Formula  Space group  Theory  Bulk modulus [GPa]
Sr₂Ca₆Au  Fm3̄m  r²SCAN  18
La2Mg3Pd2  C2/m  r²SCAN  59
Ca₂PtO₄  Cmmm  r²SCAN  106
BaPt₂Ga₂  P2₁/c  r²SCAN  79